Simulation summary

| Compound | Symmetry | Case | Theory | Result |
|---|---|---|---|---|
| CdSrSbBr | R-3m, rhombohedral | - | r2SCAN with spin–orbit coupling | valence spin splitting 0.00 meV; valence spin splitting coefficient α 0.00 eV Å; conduction spin splitting 0.00 meV; conduction spin splitting coefficient α 0.00 eV Å |
| HfCu$_{2}$Br$_{6}$ | R-3, rhombohedral | - | r2SCAN+rVV10 | nearest neighbours (Cu–Br) 2.36 Å; nearest neighbours (Hf–Br) 2.62 Å |
| CdH$_{2}$F$_{4}$ | Fddd, orthorhombic | - | HSE06 | calculated band gap 7.1 eV |
| GaZn$_{5}$La$_{6}$ | Cmmm, orthorhombic | - | r²SCAN | formation energy -0.4 eV per atom |
| Ga$_{3}$Zn$_{4}$ | Immm, orthorhombic | - | r²SCAN | wavelength (dip in reflectance) 690 nm; reflectance (dip in reflectance) 86 % |
| EuCa$_{2}$SbO$_{6}$ | Pc, monoclinic | 151Eu Mössbauer resonance | r²SCAN | isomer shift against EuF3 (Eu) 1.4 mm/s |
| Pd$_{2}$Co | I4/mmm, tetragonal | - | r²SCAN | permittivity at 633 nm (ε1) -13; permittivity at 633 nm (ε2) 22 |
| tartaric acid | P2$_{1}$, monoclinic | - | r2SCAN+rVV10 | hole mass (along b) 1.9 m_e; hole mass (at 6° from [10−1]) 9.4 m_e; hole mass (at 19° from [101]) 18 m_e |
| NpCsBr$_{6}$ | R-3m, rhombohedral | 237Np Mössbauer resonance | r²SCAN | isomer shift against NpAl2 (Np) -18 mm/s |
| Np$_{3}$CrNa$_{4}$N$_{8}$ | C2/m, monoclinic | - | HSE06 | calculated band gap 1.0 eV |
| PdIrP | P4/nmm, tetragonal | - | r²SCAN | permittivity at 633 nm (ε1) 2.8; permittivity at 633 nm (ε2) 23 |
| V$_{9}$O$_{22}$ | P2$_{1}$, monoclinic | - | r2SCAN+U | nearest neighbours (V–O) 1.56 Å |
| lithium iodate | P6$_{3}$, hexagonal | - | r²SCAN | mean Bader basin volume (Li) 3.0 Å³; mean Bader basin volume (I) 17.0 Å³; mean Bader basin volume (O) 15.6 Å³ |
| MnLiCsTe$_{2}$ | I-4m2, tetragonal | - | r2SCAN+rVV10 shifted to the HSE06 gap | refractive index at 589 nm (across c) 2.46; refractive index at 589 nm (along c) 2.34 |
| NiAgF$_{3}$ | R-3, rhombohedral | - | r2SCAN+U shifted to the HSE06 gap | refractive index at long wavelengths 1.63; electronic permittivity 2.65; refractive index at 589 nm 1.65; birefringence at long wavelengths 0.005; birefringence at 589 nm 0.004; Abbe number 43 |
| SnMgAgSe$_{4}$ | Imma, orthorhombic | - | r2SCAN+rVV10 | reflectance (450 nm) 23 %; reflectance (550 nm) 18 %; reflectance (633 nm) 19 %; reflectance (650 nm) 20 % |